DFT results

Formula, Theory, Remark, Result
amorphous In73Ga27 oxide, r²SCAN+rVV10, a learned potential made the glass, isochoric specific heat capacity from harmonic phonons at 100 K 0.174 J g⁻¹ K⁻¹; isochoric specific heat capacity from harmonic phonons at 150 K 0.251 J g⁻¹ K⁻¹; isochoric specific heat capacity from harmonic phonons at 200 K 0.310 J g⁻¹ K⁻¹; isochoric specific heat capacity from harmonic phonons at 250 K 0.354 J g⁻¹ K⁻¹; isochoric specific heat capacity from harmonic phonons at room temperature 0.385 J g⁻¹ K⁻¹; isochoric specific heat capacity from harmonic phonons at 400 K 0.424 J g⁻¹ K⁻¹
amorphous Co77Ta14P9, r2SCAN, a learned potential made the glass; some cells are partly ordered, isochoric specific heat capacity from harmonic phonons at 100 K 0.188 J g⁻¹ K⁻¹; isochoric specific heat capacity from harmonic phonons at 150 K 0.250 J g⁻¹ K⁻¹; isochoric specific heat capacity from harmonic phonons at 200 K 0.282 J g⁻¹ K⁻¹; isochoric specific heat capacity from harmonic phonons at 250 K 0.301 J g⁻¹ K⁻¹; isochoric specific heat capacity from harmonic phonons at room temperature 0.311 J g⁻¹ K⁻¹; isochoric specific heat capacity from harmonic phonons at 400 K 0.323 J g⁻¹ K⁻¹
a-Ta0.64Hf0.36O2.32, r²SCAN+rVV10, a learned potential made the glass, isochoric specific heat capacity from harmonic phonons at 500 K 0.336 J g⁻¹ K⁻¹; isochoric specific heat capacity from harmonic phonons at 600 K 0.348 J g⁻¹ K⁻¹
a-Se0.44Ge0.24Sb0.19S0.13, r²SCAN+rVV10, a learned potential made the glass, isochoric specific heat capacity from harmonic phonons at 500 K 0.307 J g⁻¹ K⁻¹; isochoric specific heat capacity from harmonic phonons at 600 K 0.309 J g⁻¹ K⁻¹
"amorphous silicon aluminum lanthanum oxynitride (Al/(Si+Al+La) = 0.34, La/(Si+Al+La) = 0.14, N/(N+O) = 0.1)", r²SCAN+rVV10, a learned potential made the glass, isochoric specific heat capacity from harmonic phonons at 500 K 0.778 J g⁻¹ K⁻¹; isochoric specific heat capacity from harmonic phonons at 600 K 0.823 J g⁻¹ K⁻¹
"Ni-Pd amorphous alloy (50 at.% Pd, balance Ni)", r2SCAN, a learned potential made the glass; some cells are partly ordered, isochoric specific heat capacity from harmonic phonons at 500 K 0.296 J g⁻¹ K⁻¹; isochoric specific heat capacity from harmonic phonons at 600 K 0.298 J g⁻¹ K⁻¹
"amorphous hafnium silicon oxynitride (Si/(Hf+Si) = 0.13, N/(N+O) = 0.31)", r²SCAN+rVV10, a learned potential made the glass, isochoric specific heat capacity from harmonic phonons at 100 K 0.114 J g⁻¹ K⁻¹; isochoric specific heat capacity from harmonic phonons at 150 K 0.167 J g⁻¹ K⁻¹; isochoric specific heat capacity from harmonic phonons at 200 K 0.210 J g⁻¹ K⁻¹; isochoric specific heat capacity from harmonic phonons at 250 K 0.244 J g⁻¹ K⁻¹; isochoric specific heat capacity from harmonic phonons at room temperature 0.269 J g⁻¹ K⁻¹; isochoric specific heat capacity from harmonic phonons at 400 K 0.303 J g⁻¹ K⁻¹
a-La0.83Hf0.17O1.58, r²SCAN+rVV10, a learned potential made the glass, isochoric specific heat capacity from harmonic phonons at 100 K 0.163 J g⁻¹ K⁻¹; isochoric specific heat capacity from harmonic phonons at 150 K 0.228 J g⁻¹ K⁻¹; isochoric specific heat capacity from harmonic phonons at 200 K 0.271 J g⁻¹ K⁻¹; isochoric specific heat capacity from harmonic phonons at 250 K 0.300 J g⁻¹ K⁻¹; isochoric specific heat capacity from harmonic phonons at room temperature 0.319 J g⁻¹ K⁻¹; isochoric specific heat capacity from harmonic phonons at 400 K 0.341 J g⁻¹ K⁻¹
melt-quenched amorphous (In2O3)0.299(Ga2O3)0.194(SnO2)0.343(ZnO)0.164, r²SCAN+rVV10, a learned potential made the glass, isochoric specific heat capacity from harmonic phonons at 500 K 0.465 J g⁻¹ K⁻¹; isochoric specific heat capacity from harmonic phonons at 600 K 0.479 J g⁻¹ K⁻¹
amorphous Si79N11H10 at 2.283 g/cm³, r²SCAN+rVV10, a learned potential made the glass, isochoric specific heat capacity from harmonic phonons at 500 K 0.900 J g⁻¹ K⁻¹; isochoric specific heat capacity from harmonic phonons at 600 K 0.934 J g⁻¹ K⁻¹
"amorphous silicon aluminum barium strontium oxynitride (Al/(Si+Al+Ba+Sr) = 0.23, Ba/(Si+Al+Ba+Sr) = 0.23, Sr/(Si+Al+Ba+Sr) = 0.12, N/(N+O) = 0.44)", r²SCAN+rVV10, a learned potential made the glass, isochoric specific heat capacity from harmonic phonons at 500 K 0.596 J g⁻¹ K⁻¹; isochoric specific heat capacity from harmonic phonons at 600 K 0.626 J g⁻¹ K⁻¹
"amorphous silicon yttrium aluminum oxynitride (Y/(Si+Y+Al) = 0.27, Al/(Si+Y+Al) = 0.08, N/(N+O) = 0.2)", r²SCAN+rVV10, a learned potential made the glass, isochoric specific heat capacity from harmonic phonons at 100 K 0.216 J g⁻¹ K⁻¹; isochoric specific heat capacity from harmonic phonons at 150 K 0.341 J g⁻¹ K⁻¹; isochoric specific heat capacity from harmonic phonons at 200 K 0.444 J g⁻¹ K⁻¹; isochoric specific heat capacity from harmonic phonons at 250 K 0.529 J g⁻¹ K⁻¹; isochoric specific heat capacity from harmonic phonons at room temperature 0.599 J g⁻¹ K⁻¹; isochoric specific heat capacity from harmonic phonons at 400 K 0.701 J g⁻¹ K⁻¹
"amorphous hafnium aluminum zirconium oxynitride (Al/(Hf+Al+Zr) = 0.11, Zr/(Hf+Al+Zr) = 0.09, N/(N+O) = 0.19)", r²SCAN+rVV10, a learned potential made the glass, isochoric specific heat capacity from harmonic phonons at 500 K 0.338 J g⁻¹ K⁻¹; isochoric specific heat capacity from harmonic phonons at 600 K 0.350 J g⁻¹ K⁻¹
Fe0.56Ni0.27B0.17 amorphous alloy, r2SCAN, a learned potential made the glass, isochoric specific heat capacity from harmonic phonons at 500 K 0.482 J g⁻¹ K⁻¹; isochoric specific heat capacity from harmonic phonons at 600 K 0.489 J g⁻¹ K⁻¹
"Fe-Ni-B amorphous alloy (40 at.% Ni and 20 at.% B, balance Fe)", r2SCAN, a learned potential made the glass, isochoric specific heat capacity from harmonic phonons at 100 K 0.237 J g⁻¹ K⁻¹; isochoric specific heat capacity from harmonic phonons at 150 K 0.332 J g⁻¹ K⁻¹; isochoric specific heat capacity from harmonic phonons at 200 K 0.390 J g⁻¹ K⁻¹; isochoric specific heat capacity from harmonic phonons at 250 K 0.426 J g⁻¹ K⁻¹; isochoric specific heat capacity from harmonic phonons at room temperature 0.449 J g⁻¹ K⁻¹; isochoric specific heat capacity from harmonic phonons at 400 K 0.476 J g⁻¹ K⁻¹
amorphous Hf56Si29Sc15 oxide, r²SCAN+rVV10, a learned potential made the glass, isochoric specific heat capacity from harmonic phonons at 500 K 0.430 J g⁻¹ K⁻¹; isochoric specific heat capacity from harmonic phonons at 600 K 0.449 J g⁻¹ K⁻¹
a-Se0.28Te0.28Sb0.24S0.2, r²SCAN+rVV10, a learned potential made the glass, isochoric specific heat capacity from harmonic phonons at 500 K 0.263 J g⁻¹ K⁻¹; isochoric specific heat capacity from harmonic phonons at 600 K 0.264 J g⁻¹ K⁻¹
a-B0.4Mo0.34W0.16Si0.1, r2SCAN, a learned potential made the glass, isochoric specific heat capacity from harmonic phonons at 500 K 0.326 J g⁻¹ K⁻¹; isochoric specific heat capacity from harmonic phonons at 600 K 0.336 J g⁻¹ K⁻¹
Mo0.55Ni0.17Ti0.17Co0.11 amorphous alloy, r2SCAN, a learned potential made the glass; some cells are partly ordered, isochoric specific heat capacity from harmonic phonons at 100 K 0.194 J g⁻¹ K⁻¹; isochoric specific heat capacity from harmonic phonons at 150 K 0.251 J g⁻¹ K⁻¹; isochoric specific heat capacity from harmonic phonons at 200 K 0.279 J g⁻¹ K⁻¹; isochoric specific heat capacity from harmonic phonons at 250 K 0.293 J g⁻¹ K⁻¹; isochoric specific heat capacity from harmonic phonons at room temperature 0.302 J g⁻¹ K⁻¹; isochoric specific heat capacity from harmonic phonons at 400 K 0.310 J g⁻¹ K⁻¹
a-Te0.58Ge0.19Se0.12Ga0.11, r²SCAN+rVV10, a learned potential made the glass, isochoric specific heat capacity from harmonic phonons at 100 K 0.183 J g⁻¹ K⁻¹; isochoric specific heat capacity from harmonic phonons at 150 K 0.208 J g⁻¹ K⁻¹; isochoric specific heat capacity from harmonic phonons at 200 K 0.220 J g⁻¹ K⁻¹; isochoric specific heat capacity from harmonic phonons at 250 K 0.226 J g⁻¹ K⁻¹; isochoric specific heat capacity from harmonic phonons at room temperature 0.229 J g⁻¹ K⁻¹; isochoric specific heat capacity from harmonic phonons at 400 K 0.233 J g⁻¹ K⁻¹
"amorphous silicon aluminum oxynitride (Al/(Si+Al) = 0.33, N/(N+O) = 0.37)", r²SCAN+rVV10, a learned potential made the glass, isochoric specific heat capacity from harmonic phonons at 100 K 0.210 J g⁻¹ K⁻¹; isochoric specific heat capacity from harmonic phonons at 150 K 0.369 J g⁻¹ K⁻¹; isochoric specific heat capacity from harmonic phonons at 200 K 0.511 J g⁻¹ K⁻¹; isochoric specific heat capacity from harmonic phonons at 250 K 0.631 J g⁻¹ K⁻¹; isochoric specific heat capacity from harmonic phonons at room temperature 0.732 J g⁻¹ K⁻¹; isochoric specific heat capacity from harmonic phonons at 400 K 0.880 J g⁻¹ K⁻¹
amorphous Ge42As17Sb10Te31, r²SCAN+rVV10, a learned potential made the glass, isochoric specific heat capacity from harmonic phonons at 500 K 0.259 J g⁻¹ K⁻¹; isochoric specific heat capacity from harmonic phonons at 600 K 0.260 J g⁻¹ K⁻¹
amorphous Hf82Zr10La8 oxynitride with 42% N, r²SCAN+rVV10, a learned potential made the glass, isochoric specific heat capacity from harmonic phonons at 500 K 0.306 J g⁻¹ K⁻¹; isochoric specific heat capacity from harmonic phonons at 600 K 0.316 J g⁻¹ K⁻¹
amorphous Si66Y23P11 oxide, r²SCAN+rVV10, a learned potential made the glass, isochoric specific heat capacity from harmonic phonons at 500 K 0.804 J g⁻¹ K⁻¹; isochoric specific heat capacity from harmonic phonons at 600 K 0.852 J g⁻¹ K⁻¹
a-Si0.41B0.23Ca0.19Al0.17O1.61, r²SCAN+rVV10, a learned potential made the glass, isochoric specific heat capacity from harmonic phonons at 100 K 0.294 J g⁻¹ K⁻¹; isochoric specific heat capacity from harmonic phonons at 150 K 0.448 J g⁻¹ K⁻¹; isochoric specific heat capacity from harmonic phonons at 200 K 0.575 J g⁻¹ K⁻¹; isochoric specific heat capacity from harmonic phonons at 250 K 0.681 J g⁻¹ K⁻¹; isochoric specific heat capacity from harmonic phonons at room temperature 0.769 J g⁻¹ K⁻¹; isochoric specific heat capacity from harmonic phonons at 400 K 0.901 J g⁻¹ K⁻¹
"Cu-La amorphous alloy (25 at.% La, balance Cu)", r2SCAN, a learned potential made the glass, isochoric specific heat capacity from harmonic phonons at 100 K 0.232 J g⁻¹ K⁻¹; isochoric specific heat capacity from harmonic phonons at 150 K 0.266 J g⁻¹ K⁻¹; isochoric specific heat capacity from harmonic phonons at 200 K 0.281 J g⁻¹ K⁻¹; isochoric specific heat capacity from harmonic phonons at 250 K 0.289 J g⁻¹ K⁻¹; isochoric specific heat capacity from harmonic phonons at room temperature 0.293 J g⁻¹ K⁻¹; isochoric specific heat capacity from harmonic phonons at 400 K 0.297 J g⁻¹ K⁻¹
a-Se0.57As0.43, r²SCAN+rVV10, a learned potential made the glass, isochoric specific heat capacity from harmonic phonons at 500 K 0.317 J g⁻¹ K⁻¹; isochoric specific heat capacity from harmonic phonons at 600 K 0.319 J g⁻¹ K⁻¹
amorphous In64Ga23Hf13 oxide, r²SCAN+rVV10, a learned potential made the glass, isochoric specific heat capacity from harmonic phonons at 100 K 0.162 J g⁻¹ K⁻¹; isochoric specific heat capacity from harmonic phonons at 150 K 0.235 J g⁻¹ K⁻¹; isochoric specific heat capacity from harmonic phonons at 200 K 0.292 J g⁻¹ K⁻¹; isochoric specific heat capacity from harmonic phonons at 250 K 0.333 J g⁻¹ K⁻¹; isochoric specific heat capacity from harmonic phonons at room temperature 0.362 J g⁻¹ K⁻¹; isochoric specific heat capacity from harmonic phonons at 400 K 0.400 J g⁻¹ K⁻¹
a-Ge0.7Zr0.3O2, r²SCAN+rVV10, a learned potential made the glass, isochoric specific heat capacity from harmonic phonons at 500 K 0.588 J g⁻¹ K⁻¹; isochoric specific heat capacity from harmonic phonons at 600 K 0.613 J g⁻¹ K⁻¹
a-In0.35Zn0.25Ge0.21Sn0.19O1.57, r²SCAN+rVV10, a learned potential made the glass, isochoric specific heat capacity from harmonic phonons at 100 K 0.185 J g⁻¹ K⁻¹; isochoric specific heat capacity from harmonic phonons at 150 K 0.267 J g⁻¹ K⁻¹; isochoric specific heat capacity from harmonic phonons at 200 K 0.329 J g⁻¹ K⁻¹; isochoric specific heat capacity from harmonic phonons at 250 K 0.376 J g⁻¹ K⁻¹; isochoric specific heat capacity from harmonic phonons at room temperature 0.411 J g⁻¹ K⁻¹; isochoric specific heat capacity from harmonic phonons at 400 K 0.456 J g⁻¹ K⁻¹
a-Ge0.48Te0.38Sb0.14, r²SCAN+rVV10, a learned potential made the glass, isochoric specific heat capacity from harmonic phonons at 100 K 0.188 J g⁻¹ K⁻¹; isochoric specific heat capacity from harmonic phonons at 150 K 0.216 J g⁻¹ K⁻¹; isochoric specific heat capacity from harmonic phonons at 200 K 0.229 J g⁻¹ K⁻¹; isochoric specific heat capacity from harmonic phonons at 250 K 0.236 J g⁻¹ K⁻¹; isochoric specific heat capacity from harmonic phonons at room temperature 0.239 J g⁻¹ K⁻¹; isochoric specific heat capacity from harmonic phonons at 400 K 0.243 J g⁻¹ K⁻¹
a-Sn0.71Hf0.29O2, r²SCAN+rVV10, a learned potential made the glass, isochoric specific heat capacity from harmonic phonons at 100 K 0.140 J g⁻¹ K⁻¹; isochoric specific heat capacity from harmonic phonons at 150 K 0.209 J g⁻¹ K⁻¹; isochoric specific heat capacity from harmonic phonons at 200 K 0.264 J g⁻¹ K⁻¹; isochoric specific heat capacity from harmonic phonons at 250 K 0.305 J g⁻¹ K⁻¹; isochoric specific heat capacity from harmonic phonons at room temperature 0.335 J g⁻¹ K⁻¹; isochoric specific heat capacity from harmonic phonons at 400 K 0.374 J g⁻¹ K⁻¹